crystal; case; theory; remark; result
gas-phase reaction Ru2F10 → 2 RuF5; -; rev-vdW-DF2//PBE0-D3(BJ); "not checked against measurements; a ground state's spin is unsure"; dissociation enthalpy at 298 K 171.6 kJ/mol
HCOO* → CO2* + H* on Rh(111) already carrying 6.0 × 10¹⁴ CO/cm²; 1.01 nm² cell; rev-vdW-DF2; the barrier may be too high, as the path starts above the reactants' lowest state; "C-H distance in the transition state (breaking bond) 1.39 Å; magnitude of the transition state's imaginary frequency (rigid slab) 262 cm-1; net Bader charge on the adsorbate in the transition state -0.29 e; zero-point correction to the forward barrier -0.17 eV"